DFT results

We ran GFN1-xTB (tight binding) on ordered Sn0.5Ge0.25Si0.25 (C2/m, monoclinic) and found that its cell volume per atom is 27.2 Å³/atom.
We ran GLLB-SC on TiSiC2 (R3m) (+1.6% uniaxial strain along [11-20]) (remark: doubtful) and found that its hole eff. mass (directional harmonic avg.) is 1.692 m0.